{"formula": "Y-Hf-Ir compound Y₂Hf₂Ir₃", "sg": "#166", "case": "(101̄1)-oriented surface, 7.8-Å-thick slab", "xc": "HISS", "remark": "doubtful: it includes the strain energy of another functional's geometry", "surface energy [J/m2]": 2.11}